HfMoPdZr (space group P4mm); r2SCAN meta-GGA; atomic volume 18 Å³/atom
HfNiSi (space group I4/mmm); r2SCAN meta-GGA; atomic volume 15 Å³/atom
ordered ZnSn0.5Ge0.5As2 (space group I-4); SevenNet-l3i5 (machine-learned potential); atomic volume 25 Å³/atom
Mg6TiO8 (space group Fm-3m), -1.5% uniaxial strain along [001]; HSE06 hybrid DFT; atomic volume 10 Å³/atom